NaCaP [F-43m] by DFT-r2SCAN -> volume 25.7 Å³ per atom
NbRu3 [I4/mmm] by SevenNet-0 (machine-learned potential) -> volume 15.0 Å³ per atom
ZrAl2Ga [I4/mmm] by HSEsol -> volume 17.1 Å³ per atom
Rh7In [Fm-3m] by DFT-r2SCAN -> lowest optical phonon at the zone centre (negative if imaginary) 98.56 cm⁻¹
CuInAl3GaO8 [R3m] by DFT-r2SCAN -> calculated band gap 0.17 eV
half-Heusler HfPtGe, (111) biaxial strain, ε = +1.6% by DFT-PBEsol -> energy relative to the unstrained cell 7.979 meV/atom, mean in-plane stress, positive in tension 4.489 GPa
SrAgGaN [P4/nmm], same cell size and shape as SrCuGaN by SCAN (remark: doubtful) -> density of states within about 0.2 eV of the Fermi level 0.215 states/eV per atom
CsLi3Cl4 [Cmmm] by DFT-PBEsol -> volume 22.8 Å³ per atom
Co5Pd [P-3m1], at 15 GPa by DFT-HSE06 (remark: doubtful: the run may have ended in a false, metastable or unconverged electronic or spin state) -> lowest optical phonon at the zone centre (negative if imaginary) 66.61 cm⁻¹
Mg2Cu2SnSb [P-4m2] by DFT-PBEsol -> volume 19.4 Å³ per atom
HfV2S4Se2 [P-3m1] by DFT (LDA) -> density of states within about 0.2 eV of the Fermi level 0.536 states/eV per atom, spin polarisation near the Fermi level 6.13 %, largest spin moment on one atom 0.549 μB
Ru2Co [C2/c] by DFT-r2SCAN (remark: doubtful) -> Drude plasma energy (mean over directions) 5.584 eV